First-principles data

ZnMn4N5 [I4/m] was studied in r2SCAN, where its incompressibility equals 226 GPa.
Within r2SCAN, ordered Mg0.875Cd0.0625Zn0.0625O [P4/mmm] is found to have an incompressibility of 166 GPa.